Simulation summary

At the r²SCAN+D3(BJ) level, a 2D form of ordered ZrS1.5Se0.5 [Pmn2_1, orthorhombic] (N = 2 layers) (remark: doubtful) shows an electron affinity (EA) of 5.3 eV.

According to PET-MAD-S 1.6 (machine-learned potential), the (010) surface of Ge3SSeTe [Cm, monoclinic] (slab thickness = 5.9 Å) has a surface energy per unit area of 0.4 J/m².

At the r²SCAN+SOC level, RuSn3Pb5 [Amm2, orthorhombic] shows a D(E) averaged from about 0.4 eV below to about 0.4 eV above EF of 0.545 states/eV per atom.

According to MVS, a (101) thin film of Ca2ScPd3 (film thickness ~10 Å, plane indexed on the ordered lattice) has a D(E) averaged from about 0.2 eV below to about 0.2 eV above EF of 0.591 states/eV per atom.

At the r²SCAN+D3(BJ)+SOC level, HfPdGe [Pnma] shows a mean atomic volume of 17 Å3/atom.

According to DFT-r2SCAN, a boron substitutional on carbon (next to 3 Hf, 1 Nb and 2 Ta) in Hf3Ta4NbC8 [P2/m, monoclinic] (1 out of 16) has a cell parameter a of 6.421 Å, a b of 3.202 Å, a lattice parameter c of 9.066 Å, a mean dopant–neighbour distance over the 6 closest atoms of 2.278 Å and a volume change per atom of 0.566 %.

At the TM level, neutral oxygen at an interstitial site in Sr3Zn11 [C2/m, monoclinic] (28-atom supercell, Sr-rich conditions) (remark: doubtful: it includes the strain energy of another functional's geometry) shows an E_form of -3.4 eV.

At the DFT-r2SCAN level, an aluminum substitutional on platinum (next to 6 S) in a sheet of Pt3SeS5 (1 out of 9) shows a calculated largest eigenvalue gap in the neighborhood of the Fermi level of 1.748 eV and a calculated energy gap between occupied and unoccupied states of 0.000 eV.